Computed values

At the r2SCAN+U+rVV10 level, rhombohedral ordered Rb$_{0.5}$K$_{0.5}$VCl$_4$ (R$\bar{3}$, rhombohedral) shows an avg. Bader vol. (Rb) of 29.6 Å3, an avg. Bader vol. (K) of 22.1 Å3, an avg. Bader vol. (V) of 11.0 Å3 and an avg. Bader vol. (Cl) of 35.0 Å3. At the r²SCAN level, tetragonal Sr-Pt-Ga-Al compound Sr$_2$Pt$_3$GaAl$_4$ (P$\bar{4}$m2, tetragonal) shows an avg. Bader vol. (Sr) of 17.9 Å3, an avg. Bader vol. (Pt) of 34.9 Å3, an avg. Bader vol. (Ga) of 23.4 Å3 and an avg. Bader vol. (Al) of 8.9 Å3.